First-principles data

compound & symmetry & case & theory & remark & substitution energy E$_{sub}$ [eV] \\
\hline
Ag$_3$NO$_3$Se & R3c, #161 & Au$_\text{Ag}$, on 1 of 12 sublattice sites & r2SCAN+rVV10 & - & 0.44 \\
Mg3Ta6O11 & P-3m1 & Br substituting for O (next to 4 Ta), 1 in 22 & SevenNet-l3i5 (machine-learned potential) & - & 5.93 \\
alpha-ThSi2-type LaGe$_2$ & I4$_1$/amd, #141 & Al$_\text{Ge}$, on 1 of 20 sublattice sites & PET-OMat-S (machine-learned potential) & - & 0.03 \\
BaGe$_2$ & Pnma, #62 & Si$_\text{Ge}$ (site 1 of 3), on 1 of 32 sublattice sites & HSE06 hybrid DFT & doubtful: it includes the strain energy of another functional's geometry & 0.30 \\
tetragonal SrTiO3 & I4/mcm & Cu substituting for Ti, 1 in 8 & WC & doubtful: it includes the strain energy of another functional's geometry & 9.73 \\
MnC₄N₆ & P4₂/mnm & P atom occupying a N lattice site (next to 1 C), substituted fraction x = 1/24 & r2SCAN meta-GGA & not the ground state & 1.56 \\
ordered Cd$_{0.4}$Zn$_{0.6}$S$_{0.4}$Te$_{0.6}$ & Cm, #8 & In$_\text{Cd}$ (next to 4 Te), on 1 of 6 sublattice sites & DFT-LDA & doubtful: it includes the strain energy of another functional's geometry & 0.75 \\
PbO2 & Pnma & H substituting for O (4-fold site), 1 in 16 & HSE06 hybrid DFT & - & 1.49 \\
PtTe$_5$ & Cmmm, #65 & Au$_\text{Pt}$, on 1 of 6 sublattice sites & r2SCAN meta-GGA & - & 0.86 \\
La3MnGaSe7 & P63 & Cl substituting for Se (site 2 of 3), 1 in 28 & r2SCAN meta-GGA & not the ground state & 0.23 \\
Hf2Ga2Al & P4/mbm & Sc substituting for Hf, 1 in 16 & r2SCAN meta-GGA & - & -0.54 \\
Ga2Al5P7 & R3m & Se substituting for P (site 5 of 7), 1 in 21 & HSE06 hybrid DFT & doubtful: it includes the strain energy of another functional's geometry & 0.84 \\